Calculations on the reaction CH2CHCH2* → CH2CCH2* + H* on Si-terminated MnP-type RhSi(011) (axes b < a < c) with optB88-vdW//rev-vdW-DF2 (remark: not checked against measurements) yield a reaction energy (each species adsorbed separately) of 0.43 eV.

Calculations on a C atom (bonded to 2 H and 2 C; one of 2 alike) of intact adsorbed BuOH on hydroxylated monoclinic HfO<sub>2</sub>(-111) surface (2.3 terminal OH/nm², 2.3 bridging OH/nm²) (surface coverage 0.76 nm⁻²) with r2SCAN+rVV10 yield a bond length C-H of 1.10 Å, a bond length C-C of 1.52 Å and a height above the adsorbate-free surface's top heavy atom of 2.3 Å.

With PBEsol, we obtain for polar orthorhombic HfO<sub>2</sub> (space group 29) with cation-site Fe at 6.25% and compensating O vacancies on 1.56% of the O sublattice (mechanically free, single Hf<sub>30</sub>Fe<sub>2</sub>O<sub>63</sub> SQS, monodomain, long axis as 1, polarization as 3, sign of P taken from the fluorite reference) (remark: not checked against measurements) an elastic constant C11 of 335 GPa, an elastic constant C22 of 369 GPa, an elastic constant C33 of 372 GPa, an elastic constant C23 of 119 GPa, an elastic constant C13 of 97 GPa and an elastic constant C12 of 125 GPa.

With r2SCAN+rVV10, we obtain for (0001)-oriented fluorinated wurtzite ZnO with 5.6 × 10¹⁴ bridging F/cm², after replacement of 0.9 × 10¹⁴ O/cm² with 2 F per O atom (simulation cell with a 1.08 nm² cross-section parallel to the surface) (remark: a rebuilt layer, which a real surface needn't reach; the polar slab has an unscreened field) a mean Bader charge (added F bonded to 4 Zn, with at least one of those over 0.6 Å above it) of -0.80 e and a mean F-Zn bond length (added F bonded to 4 Zn, with at least one of those over 0.6 Å above it) of 2.204 Å.

Calculations on an O atom (bonded to 4 In; 3.94 Å from the defect) at an O vacancy holding one H (charge +1; as H on metal; the missing O was bonded to 2 In and 2 Zn; nearest metals In at 2.1 Å, Zn at 2.2 Å, Zn at 2.6 Å, In at 2.6 Å and Zn at 3.3 Å) in non-crystalline In-Zn oxide of metal composition In:Zn = 2:1 with LAK on r2SCAN geometries (remark: such values missed their lab check; a learned potential made the glass) yield a quadrupole coupling C_Q of ¹⁷O of 3.11 MHz.

With ωB97M-V//ωB97X-D3(BJ), we obtain for the gas-phase dissociation GaH(OtBu) → GaH + OtBu (remark: not checked against measurements) a bond dissociation energy at 0 K of 2.33 eV.

With LAK on r2SCAN geometries, we obtain for a Ga atom (bonded to 4 O at 1.80 to 1.92 Å) in a-InGaZnO<sub>4</sub> (low density, 4.75 g/cc) (no defects, quench #1) (remark: such values missed their lab check; a learned potential made the glass) a quadrupole coupling C_Q of ⁷¹Ga of -21.5 MHz.

Calculations on the reaction TaI2* + H* → TaI* + HI* on Si-terminated TaSi2(10-12) with rev-vdW-DF2 (remark: this method missed its lab check; the surface itself rearranges) yield an activation barrier from the separately adsorbed reactants of 1.66 eV.

Calculations on NH<sub>2</sub>NH adsorbed on Ru(0001) already carrying 9.8 NH adsorbates per square nanometre (1.02 nm² of surface per periodic cell) with rev-vdW-DF2 (remark: the layer rearranges into a higher form than its reference, and a lower one may exist) yield a net Bader charge on the adsorbate of -0.31 e, a work function change on adsorption of -0.20 eV and a highest harmonic wavenumber of the adsorbate of 3325 cm-1.

With rev-vdW-DF2 with spin-orbit coupling, we obtain for a 3-layer stack of InSe in AbbA CaaC AbbA stacking (sites lettered from the bottom, anions in capitals, doped by two symmetric gates, carriers at 300 K, atoms held fixed) (remark: not checked against measurements) a share of the carriers on layer 1 from the bottom with 0.3×10¹³ holes per cm² of 0.27, a share of the carriers on layer 2 from the bottom with 0.3×10¹³ holes per cm² of 0.47, a share of the carriers on layer 3 from the bottom with 0.3×10¹³ holes per cm² of 0.27, a share of the carriers on layer 1 from the bottom with 0.3×10¹³ electrons per cm² of 0.33, a share of the carriers on layer 2 from the bottom with 0.3×10¹³ electrons per cm² of 0.34 and a share of the carriers on layer 3 from the bottom with 0.3×10¹³ electrons per cm² of 0.33.

With rev-vdW-DF2, we obtain for the reaction cyclo[CH2CH2CHCHCH]* → CpH* + H* on Al/Ni-terminated NiAl(110) (remark: not checked against measurements) a reaction energy (each species adsorbed separately) of 0.01 eV.

Calculations on the Cd<sub>Ge</sub> defect in Ge with DD-RSH-CAM (remark: a further charge may be stable; this method missed its lab check) yield a highest stable charge of 0.00 e.